DFT results

rutile GeO2 (P42/mnm), Tc_Ge center, charge +2, spin 1/2, about D2h symmetry, nucleus: Ge with 6 O at 1.84 to 1.92 Å, 2.96 Å from the atom with the most spin, mean of 2 alike by DD-PBE0 on HSE06 geometries => nuclear quadrupole coupling constant CQ of ⁷³Ge 11.6 MHz, Voronoi atomic spin population ρ 0.017 electrons